First-principles data

formula; symmetry; case; expt.; theory; remark; result
Ni2CaP4; Fddd; -; -; PBEsol; -; bulk modulus 118 GPa
Sc2S3; Fddd; -; band gap = 2.8 eV; HSE06; -; "theoretical widest gap near the Fermi level 1.997 eV; theoretical gap between filled and empty levels 1.997 eV"
c-TiS2; -; -; TiS2 (hexagonal, P-3m1): formation enthalpy = -407.1 kJ/mol (298 K); HSE06; -; formation energy -1.45 eV per atom
3R-CuLaO2; -; selenium-for-copper substitution, 1 out of 8; -; r²SCAN; -; "lattice constant a 3.860 Å; lattice constant c 17.00 Å; mean distance from the doped site to its 2 nearest neighbours 2.028 Å; change in volume per atom 1.042 %"
Co4YBaP4; P4/mmm; (101) surface plane, 3.5 Å thick layer; -; TASK; -; "density of states within about 0.2 eV of the Fermi level 0.538 states/eV per atom; spin polarisation near the Fermi level -36.21 %; largest spin moment on one atom 1.209 μB"
Al27Cu2Ni16; C2/m; close pair; -; PET-MAD-S 1.6 (machine-learned potential); -; interaction energy of the pair (negative for attraction) 0.065 eV
GaCuMg4; C2/c; (001) surface plane, 7.2 Å thick layer; -; HSE06; doubtful: it includes the strain energy of another functional's geometry; surface energy 0.88 J/m²
Sn3Pt2; P6_3/mmc; ruthenium-for-tin substitution (10-fold site), doped with 16.7% ruthenium; -; HSE06; -; density of states within about 0.4 eV of the Fermi level 0.404 states/eV per atom